Computed values

[rev-vdW-DF2] CH3CH2C(O)CHCHCCHCH adsorbed on Mo(110): d_min(C–Mo), adsorbate C to surface Mo = 2.15 Å, d_min(H–Mo), adsorbate H to surface Mo = 2.01 Å, d_min(O–Mo), adsorbate O to surface Mo = 2.14 Å, largest C-C bond length inside the adsorbate = 1.52 Å, d_C–H of the adsorbed species = 1.16 Å, d_C–O of the adsorbed species = 1.37 Å